Calculations on AsCl$_9$ (No. 2) with r²SCAN+D4 yield a mass per unit volume of 2.22 g cm⁻³ and a signed distance to the hull of all other phases (positive above) of 27 meV/atom.

Calculations on Gd$_2$UO$_4$N (No. 160) with r2SCAN yield a mass per unit volume of 9.52 g cm⁻³, a signed distance to the hull of all other phases (positive above) of 58 meV/atom and a cohesion energy of 6.96 eV per atom.

With r²SCAN+U, we obtain for HoFeO3 (Pnma) a mass per unit volume of 8.01 g cm⁻³ and a signed distance to the hull of all other phases (positive above) of -20 meV/atom. In the lab, it shows a density of 7.956 g/cm³ (single crystal, X-ray density, X-ray diffraction).

With PBE, we obtain for Mn2RhIr (I4/mmm) a mass per unit volume of 12.60 g cm⁻³, a signed distance to the hull of all other phases (positive above) of -2 meV/atom, a cohesion energy of 5.51 eV per atom and a D(E$_F$) of 0.51 per eV per atom.

Calculations on BaLu$_2$F$_8$ (No. 12) with PBE yield a mass per unit volume of 6.87 g cm⁻³, a signed distance to the hull of all other phases (positive above) of -6 meV/atom and a cohesion energy of 5.78 eV per atom.

With r2SCAN, we obtain for Eu$_2$Pd$_6$B (No. 225) a mass per unit volume of 10.54 g cm⁻³, a signed distance to the hull of all other phases (positive above) of -46 meV/atom, a cohesion energy of 4.59 eV per atom and a D(E$_F$) of 0.99 per eV per atom.

Calculations on CsFe$_2$Ni$_4$Se$_2$ (No. 123) with PBE yield a mass per unit volume of 6.78 g cm⁻³, a signed distance to the hull of all other phases (positive above) of 106 meV/atom, a cohesion energy of 4.16 eV per atom and a D(E$_F$) of 0.78 per eV per atom.

With r²SCAN+U, we obtain for LiNiTaO$_4$ (No. 74) a mass per unit volume of 6.63 g cm⁻³ and a signed distance to the hull of all other phases (positive above) of 91 meV/atom.

With r2SCAN, we obtain for A15 Nb3Ge (Pm-3n) a mass per unit volume of 8.56 g cm⁻³, a signed distance to the hull of all other phases (positive above) of 42 meV/atom, a cohesion energy of 6.13 eV per atom and a D(E$_F$) of 1.34 per eV per atom. As measured, it has a density of 8.47 g/cm³ (β-W type, X-ray density).

Calculations on Na2TlVSe4 (I-42m) with r²SCAN+rVV10 yield a mass per unit volume of 4.98 g cm⁻³ and a cohesion energy of 3.47 eV per atom.

Calculations on Hf$_3$As$_2$Te$_2$ (No. 166) with r²SCAN+rVV10 yield a mass per unit volume of 9.29 g cm⁻³, a signed distance to the hull of all other phases (positive above) of 23 meV/atom, a cohesion energy of 5.52 eV per atom and a D(E$_F$) of 0.35 per eV per atom.

With PBE, we obtain for CsSrCl3 (Pnma) a mass per unit volume of 3.00 g cm⁻³, a signed distance to the hull of all other phases (positive above) of 18 meV/atom and a cohesion energy of 3.66 eV per atom.